Simulation summary

ωB97M-V//ωB97X-D3(BJ) predicts that the gas-phase dissociation 2-C5F8⁻ → CF3CCCF2CF2⁻ (rearranged) + F (parent molecule: octafluoro-2-pentyne) (remark: not checked against measurements) has an energy change on dissociation at 0 K of 3.53 eV.

r2SCAN+rVV10 gives a surface N atom (bonded to H and Si, and to 2 B of the adsorbate; donating an H bond to N; level with the adsorbate-free surface's top heavy atom) beside the adsorbed product of the step N-H* + B2H6 → N-B2H5* + H2 on (0001) face of beta-Si3N4 bearing 6.0 NH2 and 6.0 NH species per square nanometre (coverage 0.67 per nm²) (remark: the product may have lower forms) a r(N-H) of 1.03 Å, a r(N-Si) of 1.78 Å, a distance from N to the nearest B atom of the adsorbate of 1.54 Å, a distance from N to its farthest bonded B neighbour in the adsorbate of 1.55 Å and a donated H-bond length (H···N) of 1.84 Å.

r2SCAN+rVV10 gives a shorted capacitor of tetragonal (P4mm) PbTiO3 (001) between Pt(001) electrodes (16 cation planes thick, ending in TiO2 below and PbO above, fcc Pt strained to fit the film, abrupt single-domain model, polarized away from the top interface, at the interface that the polarization points toward) (remark: not checked against measurements) a distance between the film's outermost cation plane and the first electrode plane of 2.02 Å, a buckling Δz of the first electrode plane of 0.03 Å, a Bader charge per unit area of the electrode half nearer the interface of -1.67 e/nm², an average Bader charge per O atom in the film's outermost O layer of -1.17 e and a greatest out-of-plane protrusion of the film's O atoms past its interfacial cation layer of -0.30 Å.

r2SCAN+rVV10 gives Nd-substituted polar orthorhombic Hf0.5Zr0.5O2 with Nd on 12.5% of cation sites and 3.12% of the O sites vacant to compensate it (stress-free, one quasi-random Hf14Zr14Nd4O62 cell) a density of 7.986 g/cc and an effective phonon frequency of the polar modes of 283 cm-1.

PBE0-D3(BJ)//ωB97X-D3(BJ) gives the gas-phase dissociative electron attachment e⁻ + RhCp(C2H4) → RhCp⁻ + C2H4 (remark: not checked against measurements) a thermodynamic energy threshold E_thr at 0 K of 1.22 eV.

optB88-vdW//rev-vdW-DF2 gives the reaction Cu(acac)2* → Cu(acac)* + acac* on Al-terminated θ-CuAl2(001) precovered with 10.9 O per nm² (1.83 nm² cell, acac: acetylacetonate) (remark: this method puts whole depositions too far uphill; the surface itself rearranges; the layer rearranges into a lower form than its reference; an adsorbed state may be short-lived; it may split as it lands; a bond is so stretched that an adsorbate may be little more than its pieces; the layer rearranges into a higher form than its reference, and a lower one may exist; the layer has a lower arrangement that the search missed) a reaction energy for separately adsorbed reactants and products of -2.45 eV.

HSE06 gives a Fe substitutional on Zn (FeZn) in indium gallium zinc oxide (R3m) (ordered model, charge +2, 4 unpaired electrons) (remark: its small supercell probably lowers the symmetry) a smallest eigenvalue of the on-site force-constant matrix of Fe of 21.8 eV/Å², an intermediate principal on-site spring constant k_mid of iron of 22.1 eV/Å² and an on-site force constant of Fe along the stiffest direction of 27.8 eV/Å².

r2SCAN+rVV10 gives amorphous Al2O3 bearing 7.2 OH per nm², with adsorbed ClF3 (coverage 0.90 per nm², intact) (remark: one small patch, and a learned potential made the glass; the surface is metastable, as it has a lower form; at best metastable, as a reacted form is lower in r2SCAN+rVV10) a net charge of the adsorbed species by Bader partitioning of -0.33 e and an adsorption-induced change in vacuum level, ΔE_vac of -0.19 eV.

r2SCAN+rVV10 gives W(NtBu)2(NMe2)2 adsorbed on Ru(0001), with a full layer of H in fcc hollows (coverage 0.63 per nm², intact) a deformation energy of the surface of 0.00 eV, a distortion energy of the adsorbate, E_dist,ads of 0.02 eV, an adsorbate-slab interaction energy, excluding deformation energies of -1.02 eV and an adsorption energy contribution from nonlocal vdW correlation of -0.85 eV.

r2SCAN+rVV10 predicts that an F atom (bonded to C; F-C 1.38 Å; one of 3 alike) of intact adsorbed hexafluoroacetylacetone (enol) on bare Mo(110) surface (coverage 0.89 per nm²) has a height relative to the topmost heavy atom of the surface before adsorption of 2.6 Å.

r2SCAN gives an extra Ru atom in hydrogenated amorphous carbon (a-C:H) with 36% H (charge 0, mean over cells' lowest sites) (remark: this method missed its lab check; the glass is a bond-switching model) a d_min(Ru–X), X = any neighbouring atom of 1.85 Å.

r2SCAN predicts that titanium-doped Hf0.5Zr0.5O2 in the polar Pca2_1 phase, Ti on 9.38% of cation sites (stress-free, one quasi-random Zr15Hf14Ti3O64 cell) (remark: not checked against measurements) has a polycrystalline bulk modulus in the Hill approximation of 172 GPa and a Hill shear modulus, G_H of 99 GPa.